First-principles data

With HSE06 hybrid DFT, we obtain for NbPt2Ge3 [Pm, no. 6] a V/N of 16.8 A^3/atom.
With HISS, we obtain for Mo2CuNi [Pmm2, no. 25] a calculated bandgap energy of 0.00 eV.
Calculations on MgBeZn2Se4 [P3m1] with DFT (PBEsol) yield a bulk elastic modulus of 62 GPa.
Calculations on BaSr2O3 [Immm, no. 71] with MS0 yield a formation energy of -2.66 eV per atom.
With DFT-LDA, we obtain for SrNb2Au2 [I4/mmm, no. 139] a V/N of 21.0 A^3/atom.
With AK13, we obtain for InAlB2P4 [Pmm2, no. 25] (remark: doubtful) a harmonic average of the effective mass of holes over crystal directions of 0.473 m_e.
With HSE06 hybrid DFT, we obtain for Ag2AuTlTiO4 [P-42m] a formation energy of -0.89 eV per atom.
Calculations on HgGaCl4 [P-1] with rVV10 (remark: without LO-TO splitting) yield a top zone-centre optical mode of 367 cm^-1.
Calculations on TiGeO4 [I-4m2, no. 119] (-1.2% biaxial strain in the (001) plane) with DFT (PBEsol) (remark: without LO-TO splitting) yield a top zone-centre optical mode of 775 cm^-1.
With rev-vdW-DF2, we obtain for CuBiOTe [P4/nmm] (-0.75% uniaxial strain along [100]) a density of states within about 0.2 eV of the Fermi energy of 0.109 states/eV per atom.
With EAM (force field), we obtain for TiNiPd2 [P4/mmm, no. 123] an isotropic shear modulus μ (Hill approximation) of 39.87 GPa, a Young's modulus (Voigt–Reuss–Hill average) of 108.8 GPa, an elastic stiffness c11 of 158.6 GPa, an elastic stiffness c12 of 128.8 GPa, an elastic stiffness c13 of 117.4 GPa and an elastic stiffness c33 of 165.8 GPa.
With MS-PBEl, we obtain for L12 CrNi3 [Pm-3m, no. 221] a magnetization M of 0.55 μB per atom.
With SCAN+rVV10, we obtain for Hf4S3Se2Te3 [P3m1] a formation energy of -1.16 eV per atom.
Calculations on Sr8RuIr3 [Pm-3m, no. 221] (+1% uniaxial strain along [111]) with HISS yield a density of states within about 0.4 eV of the Fermi energy of 0.593 states/eV per atom, an elastic strain energy of 0.144 meV/atom and a stress along the uniaxial loading direction (positive for tension) of 0.161 GPa.
With EAM (force field), we obtain for PdPt5Cu2 [I4/mmm] a V/N of 13.9 A^3/atom.
Calculations on zirconium diselenide [I-42d, no. 122] with HSE06@PBE yield a calculated bandgap energy of 2.40 eV. Experiment gives ZrSe2 (P-3m1) a band gap of 1.2 eV.